hydroxylated α-cristobalite SiO$_{2}$(101) with 4.9 single silanols per nm², reaction O-VO(OiPr)2* + H2O → O-VO(OH)(OiPr)* + iPrOH (co-reactant's ligand exchange; following O-H* + VO(OiPr)3 → O-VO(OiPr)2* + iPrOH; the grafted V is bonded to one O of the surface), 1.63 nm² surface cell by r²SCAN+rVV10 (remark: the reference surface relaxed to a lower form) → V-O distance at the transition state (a bond that the reaction forms) 2.03 Å, H-O distance at the transition state (a bond that the reaction forms, shorter of two) 1.14 Å, H-O distance at the transition state (a bond that the reaction forms, longer of two) 1.44 Å, O-H distance at the transition state (a bond that the reaction breaks, shorter of two) 1.04 Å, O-H distance at the transition state (a bond that the reaction breaks, longer of two) 1.27 Å, V-O distance at the transition state (a bond that the reaction breaks) 2.04 Å